First-principles data

hydroxylated monoclinic HfO2(-111), with 2.3 terminal OH and 2.3 bridging OH per nm², surface Hf atom (bonded to 6 O, and to N of the adsorbate; 1.9 Å below the adsorbate-free surface's top heavy atom) beside intact adsorbed aniline, coverage 0.76 per nm² by PBEsol ΔSCF on r2SCAN+rVV10 geometries (remark: its lab check passed, but had no case like this; less sure for a transition metal in a compound) -> Hf 4f7/2 chemical shift referenced to the substrate's own Hf 4f7/2 line -0.28 eV
OH-terminated α-cristobalite SiO₂(101) bearing 4.9 single Si–OH groups per square nanometer, Hf atom (in Br2HHfO; bonded to O and 2 Br, and to 2 O of the surface) of the adsorbed product of the step O-HfBr3* + H2O → O-HfBr2(OH)* + HBr (earlier: HfBr4 binds at O-H and loses Br as HBr), at a coverage of 0.61/nm² by HSE06 ΔSCF on r2SCAN+rVV10 geometries (remark: not checked against measurements; the product may have lower forms; less sure for a transition metal in a compound) -> XPS chemical shift of Hf 4f7/2 vs. Hf bonded to 4 Br in HfBr₄(g) -1.32 eV
OH/H-terminated Si(100)-(2×1) (one of each per dimer, all OH on the same side of the dimer row), Hf atom (in Cl3Hf; bonded to 3 Cl, and to 2 O of the surface) of the adsorbed product of the step O-H* + HfCl4 → O-HfCl3* + HCl, at a coverage of 0.85/nm² by PBEsol ΔSCF on r2SCAN+rVV10 geometries (remark: not checked against measurements; the product may have lower forms; less sure, as electrons probably drifted into a level that the hole pulls down; less sure for a transition metal in a compound) -> XPS chemical shift of Hf 4f7/2 vs. Hf bonded to 4 Cl in HfCl₄(g) -2.69 eV